{"compound": "monoclinic Ni₂Ir₅Fe₂(100)", "space_group": "C2/m", "system": "10.5 Å slab", "method": "LDA", "remark": "not the ground state; doubtful: it includes the strain energy of another functional's geometry", "surface energy [J/m2]": 4.29}